With LAK on r2SCAN geometries, we obtain for an In atom (bonded to 5 O; to 6 O without the defect; 2.97 Å from the defect) at interstitial H (charge +1; as a hydroxyl; nearest metals In at 2.8 Å, Zn at 2.9 Å, In at 3.0 Å, Zn at 3.0 Å and In at 3.1 Å) in low-density a-InGaZnO₄ (ρ = 5.24 g/cm³) (remark: such values missed their lab check, which had only other elements; a learned potential made the glass; includes a lasting rearrangement of the glass) a QCC C_Q for In-115 of 269 MHz.